Simulation summary

At the PBEsol on HSE06 geometries level, an O self-interstitial neighboring an O self-interstitial in sapphire (aluminium oxide) (charge +2, spin 1, about C1 symmetry, nucleus: Al with 6 O at 1.83 to 2.00 Å, 1.86 Å from the atom with the most spin) (remark: the isotropic part lacks core polarization) shows an isotropic hyperfine parameter a for ²⁷Al of -6.71 MHz and an axial part b of the aluminum-27 hyperfine interaction (A∥ = A_iso + 2b) of 0.59 MHz.